Formula & Case & Functional & Remark & Initial-state O 1s binding energy relative to the average for oxygen in the defect-free film [eV] & O 1s binding energy shift without final-state effects, relative to the same atom in the absence of the defect [eV] \\
\hline
a-InGaO (In:Ga = 2:1) & O atom (bonded to 1 In and 2 Ga; 2.93 Å from the defect) at an O vacancy (charge 0; the missing O was bonded to 1 In and 2 Ga; nearest metals Ga at 1.5 Å, In at 2.1 Å, Ga at 2.1 Å, In at 3.0 Å and In at 3.5 Å) & r2SCAN meta-GGA & not checked against measurements; a learned potential made the glass; with the core hole its sign may differ & 0.22 & -0.09 \\